When RbCuBr4 (P2_1/c, #14) is calculated with r2SCAN+rVV10, the density is 4.20 g/cm³, the energy above competing phases is 52 meV/atom and the cohesive energy is 2.67 eV/atom.
We ran DFT-r2SCAN on Na2VS2F (P-3m1) and found that its largest atomic moment is 1.66 μB and its magnetisation is 0.00 T.